Computed values

DFT-PBE gives orthorhombic NbVO5 (Pmc21, No. 26) a mean electron effective mass of 1.18 m_e.

DFT-PBE gives the (0001) surface of Li3Al2 (R-3m) (14.1 Å film) a mean distance to the nearest neighbour of 2.700 Å, a distance between the film's outermost nuclei of 12.87 Å and a shortest distance between two atoms of 2.677 Å.

DFT-r2SCAN gives monoclinic ordered In0.2Al0.8P0.6As0.4 (Cm, No. 8) a computed smallest direct gap of 1.753 eV.

vdW-DF-cx gives the (100) surface of HfO2 (P42/nmc) (3.6 Å film) an ionization energy of 6.19 eV.

DFT (LDA) predicts that monoclinic ordered Sc0.25In0.25Ga0.5N (P2/m, No. 10) (remark: doubtful: it includes the strain energy of another functional's geometry) has a formation energy of -0.73 eV/atom.

DFT-HSE06 gives a (110)-oriented surface of tetragonal ordered Sc0.5Al0.5N (P4/mmm, No. 123) (8.6 Å film) an electron affinity of 1.73 eV.

r²SCAN+rVV10 gives a (11-20)-oriented surface of 2H delafossite copper indium oxide (6.7 Å film) an electron affinity of 4.12 eV.

DFT-PBEsol predicts that a (100)-oriented surface of orthorhombic ordered Mg0.2Cd0.2Hg0.6S (Imm2, No. 44) (8.3 Å film) has an electron affinity of 4.64 eV.

HSE06@PBE gives the (110) surface of ZrSnS4 (Imma) (5.1 Å film) an ionization energy of 6.62 eV.

AM05 predicts that a neutral v_In center (next to 3 As and 1 Sb) in rhombohedral ordered In0.75Ga0.25As0.5Sb0.5 (R3m, No. 160) (32-atom cell, from the pure elements) (remark: doubtful: it includes the strain energy of another functional's geometry) has a formation energy of 2.99 eV.

r²SCAN+D3(BJ) gives a neutral v_Se center (next to 3 Ti) in trigonal ordered Hf0.5Ti0.5Se2 (P-3m1, No. 164) (24-atom cell) a density of states within about 0.4 eV of the Fermi level of 0.422 states/eV per atom.

DFT-PBE gives a (11-20)-oriented surface of rhombohedral MgInAlO4 (R3m, No. 160) (6.6 Å film) an electron affinity of 3.82 eV.

DFT-PBE gives a (10-10)-oriented surface of wurtzite indium(III) antimonide (4.0 Å film) a surface energy of 0.27 J/m2.

r²SCAN+SOC gives KYF4 (R-3m) (remark: doubtful) a hole mass (harmonic mean over directions) of 2.540 m_e.

DFT (LDA) gives a (001)-oriented surface of rock salt NaCl (14.0 Å film) (remark: doubtful: it includes the strain energy of another functional's geometry) a surface energy of 0.25 J/m2. In experiments on the (001) surface of NaCl (Fm-3m), the surface energy is 0.3 J/m² ((001) face, extrapolated to 0 K, cleavage or contact angle).

DFT-HSE06 predicts that a two-dimensional crystal of Na2ReI4Br2 has a computed band gap of 2.46 eV.

DFT (LDA) gives a (110)-oriented surface of orthorhombic CoCuAl2 (Cmme, No. 67) (8.5 Å film) a density of states within about 0.2 eV of the Fermi level of 0.516 states/eV per atom.

SevenNet-0 (machine-learned potential) predicts that a (10-10)-oriented surface of hexagonal titanium monocarbide (TiC) (P63/mmc, No. 194) (9.3 Å film) has a surface energy of 2.05 J/m2. In experiments on TiC (Fm-3m), the mean surface energy is 1.19 J/m² (polycrystal).

DFT-PBE gives monoclinic ordered Ge0.5Si2.5N4 (Pm, No. 6) a computed band gap of 3.93 eV.

PBE0@PBE predicts that monoclinic gallium(II) telluride has a computed smallest direct gap of 1.928 eV. Experiment gives GaTe (C2/m) a band gap of 1.7 eV (monoclinic).

MACE-MPA-0+D3(BJ) (machine-learned potential) gives monoclinic ordered Sn0.5Ge0.5SSe (Pm, No. 6) a shear modulus (Hill average) of 17.92 GPa, a Young's modulus (Hill average) of 45.90 GPa and a Poisson's ratio (Hill average) of 0.281.

HSE06@PBE predicts that the (11-20) surface of wurtzite GaAs (P63mc) (6.0 Å film) has an electron affinity of 4.25 eV. Measurements on GaAs (F-43m) find an electron affinity of 4.07 eV (p-type).

PET-MAD-S 1.6 (machine-learned potential) gives monoclinic HfZr4TaNbN7 (Cm, No. 8) a volume of 11.7 Å³/atom.

PBE+D3(BJ) predicts that a P_S center in hexagonal MoSSe (P-6m2, No. 187) (25% P) has a lattice constant a of 3.217 Å, a lattice constant c of 12.16 Å, a mean distance from the doped site to its 3 nearest neighbours of 2.435 Å and a change in volume per atom of -1.324 %.